Calculated properties

Task: estimate the r2SCAN+rVV10 result for the (210) facet of Mg₄CdTe₅ [#82].
Answer: VBM depth below vacuum 6.0 eV

Q: What does r2SCAN+rVV10 give for Ag₂HgSiO₄ [#42]?
A: The theoretical band gap E_g is 0.1 eV.